DFT results

HSE06 predicts that a neutral tin antisite on the silicon site (site 5 of 7) in monoclinic Si₇Ge₄Sn₃ (Cm) (vs. pure elements, 42 atoms/cell) (remark: doubtful: it includes the strain energy of another functional's geometry) has a defect formation enthalpy ΔHf of 0.33 eV.